Crystal  Symmetry  Method  Surface formation energy [J/m²]
VRu3(20-21) slab  P63/mmc, hexagonal  r2SCAN  2.7